Calculated properties

With DFT (r2SCAN), we obtain for solute In atoms in Al3Sc (Pm-3m) (rich limits from the elemental reference phases or the onset of spontaneous vacancy formation, neglecting secondary compound phases) (remark: this method missed its lab check) an equilibrium activation energy of diffusion by Al vacancies, from its most stable site (Al-rich) of 2.47 eV and an equilibrium activation energy of diffusion by Al vacancies, from its most stable site (Sc-rich) of 1.82 eV.
Calculations on solute Zr atoms in CuAl2 (I4/mcm) (rich limits from the elemental reference phases or the onset of spontaneous vacancy formation, neglecting secondary compound phases) with optB86b-vdW on r2SCAN geometries (remark: the same calculation in r2SCAN missed its lab check; this route is in doubt) yield an equilibrium activation energy of diffusion by Al vacancies, from its most stable site (Cu-rich) of 1.81 eV and an equilibrium activation energy of diffusion by Al vacancies, from its most stable site (Al-rich) of 2.05 eV.
With DFT (r2SCAN), we obtain for solute Fe atoms in TiAl3 (I4/mmm) (rich limits from the elemental reference phases or the onset of spontaneous vacancy formation, neglecting secondary compound phases) (remark: this method missed its lab check; this route is in doubt) an equilibrium activation energy of diffusion by Al vacancies, from its most stable site (Ti-rich) of 2.89 eV and an equilibrium activation energy of diffusion by Al vacancies, from its most stable site (Al-rich) of 4.80 eV.